First-principles data

1. S₃O₈ (space group P1): HSEsol formation energy per atom -1.09 eV/atom
2. Ta₆Au₃N₂ (space group C2/m): r2SCAN, at 300 K with vibrations equilibrium volume at 300 K (r2SCAN + phonons) 15.58 Å3/atom